At the r2SCAN meta-GGA level, Ga4ZnAu3La2 in P-4m2, No. 115 shows a principal component of the electric field gradient at the lanthanum site of 6.41 ×10²¹ V/m², an asymmetry parameter of the electric field gradient at La of 0.20, a magnitude of CQ(La) of 31.9 MHz, a highest-frequency La NQR line of 6.81 MHz, a principal component of the electric field gradient at the zinc site of -3.62 ×10²¹ V/m² and an asymmetry parameter of the electric field gradient at Zn of 0.00.
At the r2SCAN meta-GGA level, Ti4C2AsTe in P-6m2, No. 187 shows a principal component of the electric field gradient at the carbon site of 0.22 ×10²¹ V/m², an asymmetry parameter of the electric field gradient at C of 0.00, a principal component of the electric field gradient at the arsenic site of -8.45 ×10²¹ V/m², an asymmetry parameter of the electric field gradient at As of 0.00, a magnitude of CQ(As) of 63.6 MHz and a highest-frequency As NQR line of 31.8 MHz.
At the r2SCAN meta-GGA level, AlZr2 in Cmcm, No. 63 shows a principal component of the electric field gradient at the aluminum site of -1.50 ×10²¹ V/m², an asymmetry parameter of the electric field gradient at Al of 0.50, a magnitude of CQ(Al) of 5.31 MHz and a highest-frequency Al NQR line of 1.52 MHz.
At the r2SCAN meta-GGA level, HfPdBaSe3 in Cmcm, No. 63 shows a principal component of the electric field gradient at the barium site of -5.18 ×10²¹ V/m², an asymmetry parameter of the electric field gradient at Ba of 0.74, a magnitude of CQ(Ba) of 29.6 MHz, a highest-frequency Ba NQR line of 16.1 MHz, a principal component of the electric field gradient at the hafnium site of -8.43 ×10²¹ V/m² and an asymmetry parameter of the electric field gradient at Hf of 0.91.
At the r2SCAN meta-GGA level, GaTaY in P4/nmm, No. 129 shows a principal component of the electric field gradient at the gallium site of -1.78 ×10²¹ V/m², an asymmetry parameter of the electric field gradient at Ga of 0.00, a magnitude of CQ(Ga) of 7.37 MHz and a highest-frequency Ga NQR line of 3.68 MHz.
At the r2SCAN meta-GGA level, PtY2La in Pnma, No. 62 shows a principal component of the electric field gradient at the lanthanum site of -7.02 ×10²¹ V/m², an asymmetry parameter of the electric field gradient at La of 0.73, a magnitude of CQ(La) of 35.0 MHz, a highest-frequency La NQR line of 7.07 MHz, a principal component of the electric field gradient at the yttrium site of 5.62 ×10²¹ V/m² and an asymmetry parameter of the electric field gradient at Y of 0.65.
At the r2SCAN+rVV10 level, C6H10Ba2O12S2 in P21/m, No. 11 shows a principal component of the electric field gradient at the barium site of 6.21 ×10²¹ V/m², an asymmetry parameter of the electric field gradient at Ba of 0.55, a magnitude of CQ(Ba) of 35.4 MHz, a highest-frequency Ba NQR line of 18.6 MHz, a principal component of the electric field gradient at the sulfur site of -2.32 ×10²¹ V/m² and an asymmetry parameter of the electric field gradient at S of 0.41.
At the r2SCAN meta-GGA level, LuAsP4 in P21/m, No. 11 shows a principal component of the electric field gradient at the lutetium site of 12.7 ×10²¹ V/m², an asymmetry parameter of the electric field gradient at Lu of 0.06, a magnitude of CQ(Lu) of 1070 MHz, a highest-frequency Lu NQR line of 229 MHz, a principal component of the electric field gradient at the arsenic site of -27.5 ×10²¹ V/m² and an asymmetry parameter of the electric field gradient at As of 0.28.
At the r2SCAN+rVV10 level, Sr2SiTe2S2 in P21/m, No. 11 shows a principal component of the electric field gradient at the silicon site of 0.89 ×10²¹ V/m², an asymmetry parameter of the electric field gradient at Si of 0.01, a principal component of the electric field gradient at the sulfur site of 9.45 ×10²¹ V/m², an asymmetry parameter of the electric field gradient at S of 0.11, a magnitude of CQ(S) of 15.9 MHz and a highest-frequency S NQR line of 7.95 MHz.
According to r2SCAN+rVV10, AgLaGeTe3 in P21/m, No. 11 has a principal component of the electric field gradient at the silver site of 1.81 ×10²¹ V/m², an asymmetry parameter of the electric field gradient at Ag of 0.13, a principal component of the electric field gradient at the lanthanum site of 5.47 ×10²¹ V/m², an asymmetry parameter of the electric field gradient at La of 0.82, a magnitude of CQ(La) of 27.3 MHz and a highest-frequency La NQR line of 5.42 MHz.
At the r2SCAN meta-GGA level, CeCs2Te3O12 in R-3m, No. 166 shows a principal component of the electric field gradient at the tellurium site of -19.0 ×10²¹ V/m² and an asymmetry parameter of the electric field gradient at Te of 0.32.
According to r2SCAN meta-GGA, Nd2O2CN2 in P-3m1, No. 164 has a principal component of the electric field gradient at the nitrogen site of 1.38 ×10²¹ V/m², an asymmetry parameter of the electric field gradient at N of 0.00, a magnitude of CQ(N) of 0.683 MHz and a highest-frequency N NQR line of 0.512 MHz.